* Ga2Al4SbAs5 (P3m1): GFN1-xTB (tight binding) lowest q = 0 optical phonon frequency ν_opt (minus sign if imaginary) -25.29 cm-1
* Al2CTe (R3m, No. 160): rev-vdW-DF2 lowest q = 0 optical phonon frequency ν_opt (minus sign if imaginary) 110.3 cm-1